{"formula": "low-density a-InGaZnO4 (ρ = 5.24 g/cm³)", "case": "O atom (of a hydroxyl; neighbours Ga at 1.89 Å (which has 4 O), Zn at 1.97 Å (4 O); H at 0.966 Å; 0.97 Å from the defect) at an O vacancy holding two H (charge +2; as one H on metal and a hydroxyl; the missing O was bonded to 2 Ga and 1 Zn; nearest metals Ga at 1.7 Å, Ga at 1.9 Å, In at 4.0 Å, Ga at 4.0 Å and Zn at 4.2 Å)", "xc": "LAK ΔSCF on r²SCAN geometries", "remark": "a learned potential made the glass; without the cell's charged background, about 0.2 eV higher per unit of positive charge", "XPS chemical shift ΔEb of the O 1s level relative to its mean in the defect-free film [eV]": 2.45}
{"formula": "metal-insulator-metal stack (amorphous HfO2, TiN(001) electrodes, O excess of 5.2 atoms/nm²)", "case": "O atom (bonded to 1 Al at 1.76 Å and 2 Hf at 2.03 to 2.08 Å; bonded to the added Al; 4.0 Å into the amorphous HfO2 from the electrode's outer plane) at Al on Hf's site (3.1 Å into the amorphous HfO2 from the electrode's outer plane) in a stack", "xc": "LAK ΔSCF on r²SCAN geometries", "remark": "atoms' shifts narrowly missed their lab check; one small model of the interface; the stack has a lower, rebuilt form; includes a wider rearrangement of the stack", "change in the same atom's O 1s binding energy on introducing the defect [eV]": 0.06}
{"formula": "orthorhombic HfO2(100)/amorphous SiO2 stack", "case": "O atom (bonded to 3 Hf at 2.03 to 2.16 Å; 5.7 Å into the orthorhombic HfO2 from the interface) in a stack", "xc": "PBEsol ΔSCF on HSE06 geometries", "remark": "atoms' shifts narrowly missed their lab check; one small model of the interface", "O 1s core-level shift relative to the mean binding energy inside orthorhombic HfO2 [eV]": -0.22, "initial-state part of the O 1s shift (relative to the mean line inside the orthorhombic HfO2) [eV]": -0.18, "final-state (screening) part of the O 1s shift (relative to the mean line inside the orthorhombic HfO2) [eV]": -0.04}
{"formula": "a-In–Ga–Zn–O with cation ratio In:Ga:Zn = 2:1:2", "case": "O atom (neighbours Ga at 1.82 Å (which has 4 O), Ga at 1.92 Å (5 O), Zn at 1.92 Å (4 O)), pristine structure from quench run 1", "xc": "LAK ΔSCF on r²SCAN geometries", "remark": "not checked against measurements; a learned potential made the glass", "XPS chemical shift ΔEb of the O 1s level relative to its mean in the defect-free film [eV]": 0.50}
{"formula": "am-In2O3", "case": "O atom (neighbours In at 2.01 Å (which has 6 O), In at 2.08 Å (5 O), In at 2.10 Å (5 O); 2.43 Å from the defect) at interstitial H (charge -1; as H on metal; nearest metals In at 1.8 Å, In at 1.9 Å, In at 3.2 Å, In at 3.3 Å and In at 3.4 Å)", "xc": "HSE06 ΔSCF on r²SCAN geometries", "remark": "not checked against measurements; a learned potential made the glass; usually not the lowest form at this charge; includes a lasting rearrangement of the glass; without the cell's charged background, about 0.2 eV higher per unit of positive charge", "XPS chemical shift ΔEb of the O 1s level relative to its mean in the defect-free film [eV]": -0.59}
{"formula": "a-In–Ga–Zn–O with cation ratio In:Ga:Zn = 2:1:3", "case": "O atom (neighbours Ga at 1.84 Å (which has 4 O), Zn at 1.92 Å (2 O), Zn at 2.08 Å (5 O), Zn at 2.18 Å (4 O); 3.16 Å from the defect) at an O vacancy holding two H (charge 0; as two H on metals; the missing O was bonded to 1 In and 2 Zn; nearest metals Zn at 2.2 Å, In at 2.2 Å, Zn at 2.4 Å, In at 2.9 Å and Zn at 3.2 Å)", "xc": "HSE06 ΔSCF on r²SCAN geometries", "remark": "not checked against measurements; a learned potential made the glass", "XPS chemical shift ΔEb of the O 1s level relative to its mean in the defect-free film [eV]": 0.43}
{"formula": "alpha-Al2O3", "sg": "R-3c", "case": "C on Al's site next to Zn on Al's site, charge 0, atom: O with 1 C at 1.28 Å, 1 Zn at 2.06 Å and 1 Al at 2.20 Å, 1.3 Å from the defect", "xc": "r²SCAN ΔSCF", "remark": "such values missed their lab check", "O 1s binding energy shift with respect to the pristine bulk [eV]": 2.19, "initial-state contribution to the O 1s core-level shift relative to the perfect crystal [eV]": 2.31, "final-state contribution to the O 1s core-level shift relative to the perfect crystal [eV]": -0.12}
{"formula": "Al2O3 on Al0.25Ga0.75N(0001)", "case": "O atom (bonded to 3 Al at 1.74 to 1.93 Å; 3.1 Å from the defect's centre; 1.2 Å into the amorphous Al2O3 from the interface at the N face (000-1) of Al0.25Ga0.75N) at an O vacancy with added 2 F (charge 0; 1.2 Å into the amorphous Al2O3 from the interface at the N face (000-1) of Al0.25Ga0.75N) in a stack", "xc": "r²SCAN ΔSCF on HSE06 geometries", "remark": "atoms' shifts narrowly missed their lab check; one small model of the interface; the glass has partly ordered", "change in the same atom's O 1s binding energy on introducing the defect [eV]": -0.59}
{"formula": "HfO2-covered Si(001)", "case": "O atom (bonded to 3 Hf at 2.01 to 2.18 Å; 3.7 Å from the defect's centre; 3.1 Å into the amorphous HfO2 from the interface) at an O vacancy (charge +1; spin moment 1 μB; 0.9 Å into the amorphous HfO2 from the interface) in a stack", "xc": "HSE06 ΔSCF", "remark": "atoms' shifts narrowly missed their lab check; one small model of the interface; the mean of any spin-split line", "change in the same atom's O 1s binding energy on introducing the defect [eV]": 0.36}
{"formula": "amorphous In-Ga-Zn oxide (In:Ga:Zn = 1:2:1)", "case": "O atom (neighbours Zn at 1.83 Å (which has 3 O), Ga at 1.88 Å (5 O), Zn at 2.15 Å (5 O), In at 2.33 Å (6 O); 2.44 Å from the defect) at an O vacancy holding one H (charge -1; as H on metal; the missing O was bonded to 1 Ga and 3 Zn; nearest metals Zn at 1.7 Å, Zn at 1.8 Å, Zn at 2.3 Å, Ga at 2.8 Å and In at 3.5 Å)", "xc": "r²SCAN ΔSCF", "remark": "not checked against measurements; a learned potential made the glass; metals trap two of the electrons, and in HSE06 such forms are almost never as stable as charge +1; without the cell's charged background, about 0.2 eV higher per unit of positive charge", "XPS chemical shift ΔEb of the O 1s level relative to its mean in the defect-free film [eV]": 0.01}
{"formula": "clean m-HfO2(-111)", "case": "O atom (bonded to 2 H, and to Hf of the surface; donating an H bond to O) of intact adsorbed H2O, coverage 0.76 × 10¹⁴ cm⁻²", "xc": "r²SCAN ΔSCF on r²SCAN+rVV10 geometries", "remark": "not checked against measurements; at best metastable, as a reacted form is lower", "O 1s chemical shift referenced to the oxygen atom bonded to 2 H in the free H2O molecule [eV]": -1.69, "initial-state O 1s chemical shift referenced to O bonded to 2 H atoms in the free H2O molecule [eV]": 1.03, "final-state relaxation contribution to the O 1s chemical shift from oxygen bonded to 2 hydrogen atoms in the free H2O molecule [eV]": -2.72}
{"formula": "amorphous Al2O3/amorphous InGaZnO4 heterostructure", "case": "O atom (bonded to 1 Ga at 1.88 Å, 1 Zn at 1.91 Å, 1 Cu at 2.09 Å and 1 In at 2.27 Å; bonded to the added Cu; 3.4 Å into the amorphous InGaZnO4 from the interface) at Cu on Ga's site with added H (charge 0; spin moment 1 μB; 1.6 Å into the amorphous InGaZnO4 from the interface) in a stack", "xc": "PBEsol ΔSCF on HSE06 geometries", "remark": "atoms' shifts narrowly missed their lab check; one small model of the interface; the mean of any spin-split line", "change in the same atom's O 1s binding energy on introducing the defect [eV]": -0.53}
{"formula": "(010)-oriented β-Ga2O3 with a hydroxylated surface (terminal OH: 5.8 × 10¹⁴ cm⁻², bridging OH: 5.8 × 10¹⁴ cm⁻²)", "case": "O atom (in GaHO; bonded to H and Ga) of the adsorbed product of the step (O)2GaEt* + H2O → (O)2Ga(OH)* + C2H6 (earlier: GaEt3 binds at O-H and loses Et as C2H6, then the grafted group loses Et as C2H6 to another O-H), coverage 0.73 × 10¹⁴ cm⁻²", "xc": "r²SCAN ΔSCF on r²SCAN+rVV10 geometries", "remark": "not checked against measurements; the product may have lower forms", "O 1s chemical shift referenced to the oxygen atom bonded to 2 H in the free H2O molecule [eV]": -3.77, "initial-state O 1s chemical shift referenced to O bonded to 2 H atoms in the free H2O molecule [eV]": -1.14, "final-state relaxation contribution to the O 1s chemical shift from oxygen bonded to 2 hydrogen atoms in the free H2O molecule [eV]": -2.63}
{"formula": "bare NiAl(110)", "case": "O atom (bonded to C and Si, and to Al of the surface) of intact adsorbed SiMe3(OMe), coverage 1.08 per nm²", "xc": "r²SCAN ΔSCF on r²SCAN+rVV10 geometries", "remark": "not checked against measurements; the hole is probably overscreened in this small cell", "core-level O 1s binding-energy shift (relative to O bonded to C and Si in gaseous SiMe3(OMe), after adding the adsorbate-free surface's work function) [eV]": 0.38, "final-state (screening) part of the O 1s shift (relative to O bonded to C and Si in gaseous SiMe3(OMe), after adding the adsorbate-free surface's work function) [eV]": -2.35}
{"formula": "bare CoSi2(111) slab whose topmost trilayer is Si–Co–Si", "case": "O atom (bonded to 2 H, and to Si of the surface) of intact adsorbed H2O, coverage 0.91 × 10¹⁴ cm⁻²", "xc": "r²SCAN ΔSCF on r²SCAN+rVV10 geometries", "remark": "not checked against measurements", "XPS chemical shift of O 1s vs. O bonded to 2 H in H2O(g) (adsorbate-free surface work function added) [eV]": -0.50, "initial-state O 1s binding energy shift (vs. O bound to 2 H in gaseous H2O, work function of the adsorbate-free surface added) [eV]": 3.62, "screening contribution ΔE_scr to the O 1s XPS shift from O with 2 H nearest neighbours in H2O vapour, after adding the surface's pre-adsorption work function [eV]": -4.12}
{"formula": "a-In–Ga–Zn–O with cation ratio In:Ga:Zn = 5:1:6", "case": "O atom (neighbours Zn at 1.97 Å (which has 5 O), In at 2.04 Å (6 O), In at 2.15 Å (5 O), Zn at 2.41 Å (5 O)), pristine structure from quench run 4", "xc": "LAK ΔSCF on r²SCAN geometries", "remark": "not checked against measurements; a learned potential made the glass", "XPS chemical shift ΔEb of the O 1s level relative to its mean in the defect-free film [eV]": -0.04}